DFT results

r2SCAN+rVV10 run on Si(100)(2×1) saturated with one OH/H pair per dimer (all OH on one side of the row), reaction Mo(CO)6 → Mo(CO)5* + CO, 1.18 nm² cell (remark: this method missed its lab check on barriers) finished: reaction barrier from the adsorbed state = 1.32 eV, ΔE‡ relative to the separated reactants = 0.83 eV
rev-vdW-DF2//r2SCAN+rVV10 run on Cl-covered Si(001)-2×1, reaction GeH2(g) + Cl* → GeH2Cl* (insertion in a surface bond) at a surface Ge atom next to Si, 2.36 nm² cell (remark: not checked against measurements; a barrierless path may exist) finished: energy barrier measured from the adsorbed state = 0.08 eV, ΔETS with reactants at infinite separation as reference = -0.46 eV, reverse barrier = 1.46 eV, effective energy barrier (largest climb from any state to any later state on the path) = 0.08 eV
ωB97M-V//r2SCAN+rVV10 run on methylated amorphous SiO2 with 2.8 Si-CH3/nm² and 1.4 OH/nm² (model of SiOCH), reaction OH* + benzotriazole → C6H4N3* + H2O, 1.45 nm² cell (remark: r2SCAN+rVV10 missed its lab check on barriers; one patch of a glass that a learned potential made; the slab may have a lower form) finished: reaction barrier from the adsorbed state = 1.50 eV, ΔE‡ relative to the separated reactants = 0.56 eV
rev-vdW-DF2//r2SCAN+rVV10 run on amorphous MoO3 with 4.1 OH per nm² (a model of molybdenum's native oxide), carrying the product of Mo(CO)6 → Mo(CO)5* + CO, reaction Mo(CO)5* + H2 → Mo(CO)4(H2)* + CO, 1.46 nm² cell (remark: not checked against measurements; from a constrained structure, not a true saddle; one patch of a glass that a learned potential made; the precursor's own reaction is doubtful) finished: reaction barrier from the adsorbed state = 1.39 eV, ΔE‡ relative to the separated reactants = 1.27 eV